Simulation summary

- α-cristobalite SiO2(101) with 4.9 single silanols per nm², band of the C-H stretch of CH bonded to two C and O (one mode per cell) at the reacting site after the step O-SiMe3* + AlMe2(OiPr) → O-AlMe(OiPr)* + SiMe4 (earlier: SiMe3(NMe2) binds at O-H and loses NMe2 as HNMe2), 1.6 nm² cell: rev-vdW-DF2 (remark: not checked against measurements; the product may have lower forms) out-of-plane IR intensity per cell 0.5 km/mol
- substrate-free TiO<sub>2</sub> film (tetragonal rutile, P42/mnm) with (110) orientation and 6 layers of cations, 2×1 surface cell, unpassivated surfaces, 2 Lu_Ti and 1 V_O per 38 Å² supercell, dopants in the first (outermost) cation layer: PBEsol on r²SCAN+rVV10 geometries (remark: the same calculation in r2SCAN+rVV10 missed its lab check) segregation energy per Lu atom from the film center, negative if favored -0.554 eV per Lu
- amorphous Ga-Zn oxide (Ga:Zn = 1:5), Zn atom (bonded to 4 O; 2.65 Å from the defect) at an O vacancy (charge +2; the missing O was bonded to 5 Zn; nearest metals Zn at 2.3 Å, Zn at 2.3 Å, Zn at 2.4 Å, Zn at 2.6 Å and Zn at 2.7 Å): r²SCAN (remark: not checked against measurements; a learned potential made the glass; includes a lasting rearrangement of the glass; without the cell's charged background, about 0.2 eV higher per unit of positive charge; with the core hole its sign may differ) Zn 1s binding energy shift in the initial-state approximation, relative to the Zn mean in the pristine film -0.04 eV, initial-state Zn 1s core-level binding energy shift relative to the same atom in the defect-free structure -0.56 eV
- interstitial H in amorphous In-La-O with an In/La atomic ratio of 5/1, site-averaged: DD-PBE0 (remark: a learned potential made the glass; not checked against measurements) (+1/-1) transition level below the conduction band minimum (only hydride configurations counted for charge -1) -0.69 eV
- amorphous In-Zn oxide (In:Zn = 2:1), O atom (bonded to 3 In and 1 Zn; 2.25 Å from the defect) at interstitial H (charge -1; as H on metal; nearest metals In at 1.7 Å, Zn at 1.8 Å, In at 2.1 Å, In at 3.3 Å and In at 3.4 Å): r²SCAN (remark: not checked against measurements; a learned potential made the glass; usually not the lowest form at this charge; without the cell's charged background, about 0.2 eV higher per unit of positive charge; with the core hole its sign may differ) O 1s binding energy shift in the initial-state approximation, relative to the O mean in the pristine film -0.27 eV, initial-state O 1s core-level binding energy shift relative to the same atom in the defect-free structure -0.24 eV
- FE Hf<sub>0.5</sub>Zr<sub>0.5</sub>O<sub>2</sub>(111) (Pca2_1) between (111)-oriented platinum plates with no voltage across them, 6 cation planes thick, ordered alloy, fcc Pt strained to fit the film, abrupt single-domain model, polarization counted from cubic fluorite, with 1/2 H added for each outermost cation at its top interface, polarized away from the top interface: r²SCAN+rVV10 (remark: not checked against measurements; an electrode reconstructed in the reference capacitor) top-interface CBO shift from the stoichiometric-interface value -0.32 eV
- bare Mo(110), C atom (bonded to H, 2 C and Co, and to Mo of the surface; one of 2 alike) of intact adsorbed CoCp2, coverage 0.89 per nm²: RPBE ΔSCF on r²SCAN+rVV10 geometries (remark: not checked against measurements; partly dissociated, with a bond stretched by over 18%) E<sub>B</sub>(C 1s) + Φ(adsorbate-free surface) − E<sub>B</sub>(C 1s of C bonded to 4 H in gas-phase CH<sub>4</sub>) -2.10 eV
- complexation equilibrium [Fe(H<sub>2</sub>O)<sub>6</sub>]²⁺ + Br⁻ ⇌ [FeBr(H<sub>2</sub>O)<sub>5</sub>]⁺ + H<sub>2</sub>O in water: ωB97M-V/SMD//B3LYP-D4 with 12 explicit outer waters (remark: this method missed its lab check; the method's mean absolute error on like measurements is 2.5 log units) log K for binding at 25 °C 0.3, standard Gibbs energy of reaction (Δ<sub>r</sub>G°) at 25 °C -1.9 kJ mol⁻¹